The reaction Zr-O + NH3 → Zr-NH2 + H-O of one molecule with one Zr-O bond in Zr2Al2O7 in non-crystalline form (at one 2.03 Å bond picked for a low transition state and for a low product, with the attacked Zr bonded to 7 O, and the leaving O to 1 Al and 2 Zr at angles of 104° and 129° to the bond, in the product) was studied in r²SCAN+rVV10 (remark: a learned potential made the glass; other bonds change too; the attacked bond doesn't fully break), where its q_Bader(attacked Zr) equals 2.66 e, its Bader charge of the leaving oxygen equals -1.42 e, its AIM charge on the nitrogen atom from the reactant molecule equals -1.56 e and its atoms-in-molecules (AIM) net charge of the transferred hydrogen equals 0.63 e.